Simulation summary

amorphous Te-As-Ge (17 at.% As and 5 at.% Ge, balance Te)
functional: HSE06 hybrid DFT
remark: a learned potential made the glass
calculated band gap excluding tail states: 1.305 eV

amorphous As-Te-Se-Ga (28.1 at.% Te, 22.9 at.% Se and 12 at.% Ga, balance As)
functional: HSE06 hybrid DFT
remark: a learned potential made the glass
calculated band gap excluding tail states: 1.623 eV

amorphous Se-Te-Si-Ga (18.8 at.% Te, 18 at.% Si and 7 at.% Ga, balance Se)
functional: r²SCAN+D3
remark: a learned potential made the glass
calculated band gap excluding tail states: 1.596 eV

amorphous Se-Ge-Sb (38 at.% Ge and 21 at.% Sb, balance Se)
functional: HSE06 hybrid DFT
remark: a learned potential made the glass
calculated band gap excluding tail states: 1.519 eV

amorphous Ge39Si13Se48
functional: HSE06 hybrid DFT
remark: a learned potential made the glass
calculated band gap excluding tail states: 1.867 eV

amorphous Ge-Te-Se-Si-Sb (23.4 at.% Te, 21.6 at.% Se, 16 at.% Si and 7 at.% Sb, balance Ge)
functional: HSE06 hybrid DFT
remark: a learned potential made the glass
calculated band gap excluding tail states: 1.560 eV

amorphous Ge14As10Se76
functional: HSE06 hybrid DFT
remark: a learned potential made the glass
calculated band gap excluding tail states: 2.317 eV

amorphous Ge36Se64
functional: r²SCAN+D3
remark: a learned potential made the glass
calculated band gap excluding tail states: 1.657 eV

amorphous S-As (32 at.% As, balance S)
functional: HSE06 hybrid DFT
remark: a learned potential made the glass
calculated band gap excluding tail states: 2.708 eV

amorphous Te-As-Ga (41 at.% As and 14 at.% Ga, balance Te)
functional: HSE06 hybrid DFT
remark: a learned potential made the glass
calculated band gap excluding tail states: 1.459 eV

amorphous Ge29Si20Se51
functional: HSE06 hybrid DFT
remark: a learned potential made the glass
calculated band gap excluding tail states: 2.043 eV

amorphous Te-As-Ge (34 at.% As and 15 at.% Ge, balance Te)
functional: HSE06 hybrid DFT
remark: a learned potential made the glass
calculated band gap excluding tail states: 1.401 eV

amorphous As35Si9Te41.4Se14.6
functional: HSE06 hybrid DFT
remark: a learned potential made the glass
calculated band gap excluding tail states: 1.617 eV

amorphous As48Se52
functional: HSE06 hybrid DFT
remark: a learned potential made the glass
calculated band gap excluding tail states: 2.075 eV

amorphous Se-As (31 at.% As, balance Se)
functional: HSE06 hybrid DFT
remark: a learned potential made the glass
calculated band gap excluding tail states: 2.203 eV

amorphous As41Ga9Si8Te42
functional: HSE06 hybrid DFT
remark: a learned potential made the glass
calculated band gap excluding tail states: 1.515 eV

amorphous Ge20Si14Te38.3S27.7
functional: HSE06 hybrid DFT
remark: a learned potential made the glass
calculated band gap excluding tail states: 1.722 eV

amorphous Te-Sb (17 at.% Sb, balance Te)
functional: HSE06 hybrid DFT
remark: a learned potential made the glass
calculated band gap excluding tail states: 1.029 eV

amorphous Ge-S-Te-Ga (23 at.% S, 23 at.% Te and 14 at.% Ga, balance Ge)
functional: HSE06 hybrid DFT
remark: a learned potential made the glass
calculated band gap excluding tail states: 1.596 eV

amorphous Ge₂AsSe₇
functional: HSE06 hybrid DFT
remark: a learned potential made the glass
calculated band gap excluding tail states: 2.337 eV

amorphous Se-As-Te-Ge-Si (20 at.% As, 19.5 at.% Te, 12 at.% Ge and 9 at.% Si, balance Se)
functional: HSE06 hybrid DFT
remark: a learned potential made the glass
calculated band gap excluding tail states: 1.932 eV

amorphous Te-Ge-Si-Ga (31 at.% Ge, 16 at.% Si and 5 at.% Ga, balance Te)
functional: HSE06 hybrid DFT
remark: a learned potential made the glass
calculated band gap excluding tail states: 1.454 eV

amorphous S-Ge-As-Si (26 at.% Ge, 18 at.% As and 10 at.% Si, balance S)
functional: r²SCAN+D3
remark: a learned potential made the glass
calculated band gap excluding tail states: 1.731 eV

amorphous S-Si (17 at.% Si, balance S)
functional: HSE06 hybrid DFT
remark: a learned potential made the glass
calculated band gap excluding tail states: 3.499 eV